{"formula": "trigonal Ba3Fe2O9Sc", "sg": "P-3m1", "xc": "BEEF-vdW", "remark": "doubtful: it includes the strain energy of another functional's geometry", "formation energy [eV/atom]": -2.33}
{"formula": "TaPtSi", "sg": "Cmcm", "xc": "MS-B86bl", "average volume per atom [Å³ per atom]": 15.1}